| Crystal | Space group | Theory | Result |
|---|---|---|---|
| TbNiNpO₆ | P3̄1c | r²SCAN+U | in-plane (ab) hole effective mass 9.7 m₀ |
| ScZr₂Mn | I4/mmm | r²SCAN | unscreened Drude plasma frequency ħω_p 2.46 eV; lowest unscreened intraband plasma energy over electric-field directions 2.24 eV; lowest-energy plasmon 15.01 eV; Q_LSP (−ε′/ε″) at 633 nm 0.11; total solar absorptance of an opaque surface 39 %; visible light transmission (VLT) through a 10 nm film 19 % |
| Zr₂InN | Cmcm | r²SCAN | magnitude of the N quadrupole coupling constant 0.167 MHz; frequency of the uppermost N NQR line 0.154 MHz |
| Sn₂OBrF | Cmme | r²SCAN | theoretical smallest same-k valence-to-conduction gap with SOC 2.21 eV |
| CsK₂YbCr₂O₈ | Cm | HSE06 | theoretical energy gap 2.26 eV |
| SnVF₅ | Immm | r²SCAN+U shifted to the HSE06 gap | refractive index along the a axis at 589 nm 1.64; refractive index n along [010] at λ = 589 nm 1.66; real part of the refractive index for E ∥ c at 589 nm 1.71 |
| ZrIrPdGa | I4̄m2 | r²SCAN | shear modulus G 55.8 GPa; tensile modulus 153 GPa; Poisson's ratio σ 0.37; volumetric mass density 11.9 g/cm^3; inverse volume compressibility 193 GPa; elastic anisotropy index Aᵁ 3.0 |
| CaAl₂S₄ (calcium thioaluminate) | Cccm | r²SCAN shifted to the HSE06 gap | photon energy at which the direct absorption coefficient reaches 1 μm⁻¹ 5.39 eV; theoretical offset of the absorption onset above the band gap 0.55 eV; photon energy at which the direct absorption coefficient reaches 10 μm⁻¹ 5.75 eV; direct absorption coefficient at 589 nm 0.00 per μm; photovoltaic efficiency limit of a 0.5 μm film from direct optical transitions 0.0 % |